LDA gives Sc2OSSe [P63mc] a me* of 0.44 m₀.